First-principles data

trigonal intermetallic TiIrZn (P-3m1), (01-11) slab
functional: r2SCAN meta-GGA
surface energy: 1.99 J/m2

cubic K2Pb2O3 (potassium lead oxide) (I213), (100) slab
functional: r2SCAN+rVV10
surface energy: 0.60 J/m2

orthorhombic Rh3Te2 (rhodium telluride) (Cmcm), (110) slab
functional: r2SCAN meta-GGA
surface energy: 0.67 J/m2

monoclinic MgCd2Te3 (magnesium cadmium telluride) (Cc), (33-1) slab
functional: r2SCAN+rVV10
surface energy: 0.41 J/m2

trigonal AlKSiO4 (P31c), (10-12) slab
functional: r2SCAN+rVV10
surface energy: 1.62 J/m2

monoclinic Y2Hf2N3 (yttrium hafnium nitride) (C2/m), (20-1) slab
functional: r2SCAN+rVV10
surface energy: 2.14 J/m2

RuTe7Se32 (P1), (1-10) surface
functional: r2SCAN+rVV10
remark: may be polar
surface energy: 0.24 J/m2

VO2(M1) (P21/c), (011) surface
functional: r2SCAN+U+rVV10
surface energy: 0.67 J/m2

triclinic intermetallic Pd7Au4Cd (P-1), (120) slab
functional: RPBE
surface energy: 0.88 J/m2

BiNiO(AsO4) (P21/c), (101) surface
functional: r2SCAN+U
surface energy: 0.67 J/m2

monoclinic MgAg2SiSe3S (Pc), (010) slab
functional: r2SCAN meta-GGA
surface energy: 0.28 J/m2

orthorhombic Sc4HfN5 (scandium hafnium nitride) (Immm), (103) slab
functional: DFT-LDA
surface energy: 2.11 J/m2

monoclinic Bi11AsF36 (C2), (110) slab
functional: r2SCAN meta-GGA
remark: perhaps lowered by a distortion
surface energy: 0.38 J/m2

cubic Fe3PdN (iron palladium nitride) (Pm-3m), (100) slab
functional: r2SCAN meta-GGA
surface energy: 1.79 J/m2

tetragonal intermetallic Ir2ZnAl (P4/mmm), (001) slab
functional: r2SCAN meta-GGA
surface energy: 2.38 J/m2

Ca4Hf3TiO12 (I4mm), (100) surface
functional: r2SCAN+rVV10
remark: perhaps lowered by a distortion
surface energy: 1.41 J/m2